Simulation summary

Crystal  Space group  System  Functional  Remark  Result
α-cristobalite SiO2(101) with a single-silanol density of 4.9 nm⁻²  -  band of the bend of OH bonded to Si (mixed with the motion of the slab's own bonds; Si-O stretch of OH bonded to Si; the higher in wavenumber of 2 such; 5 modes per cell) at the reacting site before the step O-H* + MoOCl4 → O-MoOCl3* + HCl, lateral cell size 1.6 nm²  rev-vdW-DF2  not checked against measurements  surface-normal component of the infrared intensity per cell 140 km/mol
indium gallium zinc oxide  P2/m  defect pair of the zinc vacancy and the zinc vacancy, cation-ordered cell, minimum-energy defect configuration for every charge state  HSE  not checked against measurements  relaxation volume (charge state -1, electron reservoir at the VBM) 0.3 Å^3; relaxation volume for q = -1, EF at the CBM -3.4 Å^3